Computed values

initially bare GaAs(110), after adsorbing 3.0 Cl per nm², 1.35 nm² cell / r²SCAN+rVV10 (remark: a rebuilt layer, which a real surface needn't reach; from a provisional projection) / initial-state average ICOHP of the back bonds to As left unbroken, for surface Ga that gains 1 added Cl neighbors: -5.27 eV / avg. ICOHP (Ga–As back bonds, intact), after modification, surface Ga bound to 1 added Cl: -4.72 eV